Calculated properties

formula; space group; system; functional; remark; result
Mo1 O6 Sr1 Te1; P312; -; r2SCAN; without LO-TO splitting; highest-frequency Γ mode without LO–TO splitting 703 cm⁻¹
Pt2Si3; P63/mmc; +1% biaxial strain in the (10-10) plane; r2SCAN; -; calculated band gap Eg 0.00 eV
Cd2 Se1 Te1; Pmn21; -; LDA; -; bulk modulus B 50 GPa
Co1 Cu5; P2/m; -; r2SCAN; -; magnetic moment 0.29 μ_B/atom